Calculated properties

Crystal & Symmetry & Theory & Remark & Result \\
\hline
PbSnO3 & Cmcm & SevenNet-0 (machine-learned potential) & without LO-TO splitting & highest Γ-point phonon frequency 562 cm^-1 \\
cubic CsAlH4 & F-43m & SCAN+rVV10 & doubtful & mh* (harmonic average over directions) 1.557 m_0 \\
cubic K2NiF6 & Fm-3m & DD-RSH-CAM & - & calculated minimum direct band gap 8.340 eV \\
SnSi5C6 & C222 & PET-OMAD-S (machine-learned potential) & - & atomic volume 11.1 Å^3/atom \\